Compound  Symmetry  Case  Functional  Remark  Isotropic ¹⁷O hyperfine coupling a [MHz]  Axial ¹⁷O hyperfine coupling b (A∥ = a + 2b) [MHz]  Quadrupole coupling eQVzz/h of ¹⁷O [MHz]  Field-gradient asymmetry η  Net spin on the atom (in its Voronoi cell) [electrons]  Net s spin on the atom (in its PAW sphere) [electrons]
IGZO  P2/m, no. 10  point defect Se_O, Ga and Zn ordered in rows, charge +1, spin 1/2, on the O site with 2 Ga and 2 Zn at a mean 2.03 Å, about Cs symmetry, nucleus: O with 2 Ga at 1.88 Å and 1 Zn at 2.03 Å, 2.92 Å from the atom with the most spin  HSE06 hybrid DFT  this charge is never the stable one  -21.9  -7.29  6.39  0.30  0.042  0.003